Computed values

Crystal & Space group & Functional & Magnitude of the volume change on inserting all its H [%] \\
\hline
CaNiGeH & P4/nmm, No. 129 & r2SCAN meta-GGA & 7.1 \\